Within DFT (PBE), orthorhombic NaScSn (space group Pnma, No. 62) is found to have a crystal density of 3.70 g/cm³, a signed distance to the hull of all other phases (positive above) of 149 meV per atom and a cohesive energy of 3.10 eV atom⁻¹.